Computed values

aminated monoclinic HfO$_2$(001) surface with 3.8 NH$_2$ and 3.8 OH groups per nm² (all in bridging sites), reaction N-H* + SiMe3(NMe2) → N-SiMe3* + HNMe2 (SiMe3(NMe2) = (dimethylamino)trimethylsilane), 1.06 nm² cell, gas at 10 Pa by transition-state theory on r2SCAN+rVV10 (remark: not checked against measurements; the slab has a lower form) → Arrhenius activation energy of desorption of the gaseous product (250 °C) 0.29 eV, log10 of the prefactor of desorption of the gaseous product in s⁻¹ (250 °C) 15.7, log10 of the rate constant of desorption of the gaseous product in s⁻¹ (250 °C) 12.9
amorphous SiO$_2$ with a methylated surface, used as a model of SiOCH, having 2.8 Si-CH$_3$ and 1.4 OH per square nanometer, reaction Ru(tmm)(CO)3 → Ru(tmm)(CO)2* + CO (Ru(tmm)(CO)3 = tricarbonyl(trimethylenemethane)ruthenium) at a full inhibitor layer of HCOOH (bound by HCOOH + OH* → CHO2* + H2O; 1.4 per nm²), 1.45 nm² cell, gas at 10 Pa by transition-state theory on ωB97M-V//r2SCAN+rVV10 (remark: not checked against measurements; one patch of a glass that a learned potential made; the slab may have a lower form; with estimated vibrations) → Arrhenius activation energy of desorption of the gaseous product (250 °C) 0.20 eV, log10 of the rate constant of desorption of the gaseous product in s⁻¹ (250 °C) 12.1
amorphous Al2O3 with 7.2 OH per nm², reaction [C2H5S2]* + MoO2Cl2 → Cl* + [C2H5S2]MoO2Cl at a full inhibitor layer of 1,2-ethanedithiol (bound by ethanedithiol + OH* → C2H5S2* + H2O; 2.7 per nm²), 1.11 nm² cell, gas at 10 Pa by transition-state theory on HSE06-D3(BJ)//r2SCAN+rVV10 (remark: not checked against measurements; in the adsorbed product the ligand only bridges to the surface; one patch of a glass that a learned potential made; the separated products may be too high; the slab has a lower form; with estimated vibrations) → Arrhenius activation energy of desorption of the gaseous product (400 °C) 1.44 eV, log10 of the rate constant of desorption of the gaseous product in s⁻¹ (400 °C) 9.3
NH$_2$/NH-terminated amorphous Si$_3$N$_4$ (4.3 NH$_2$/nm², 4.3 NH/nm²), reaction [C2H4S2]H* + HfCl4 → [C2H4S2]HfCl3* + HCl at a full inhibitor layer of 1,2-ethanedithiol (bound by ethanedithiol + NH2* → C2H5S2* + NH3; 3.4 per nm²), less one molecule per cell,, 1.16 nm² cell, gas at 10 Pa by transition-state theory on optB88-vdW//r2SCAN+rVV10 (remark: not checked against measurements; its edge-sharing tetrahedra may be unusually reactive; one patch of a glass that a learned potential made; the reference layer relaxed to a lower form; the slab has a lower form; with estimated vibrations) → Arrhenius activation energy of desorption of the gaseous product (250 °C) 0.51 eV, log10 of the rate constant of desorption of the gaseous product in s⁻¹ (250 °C) 10.9